compound  symmetry  theory  calculated least direct gap [eV]
BaZrB2O6  P21  DFT-HSE06  5.34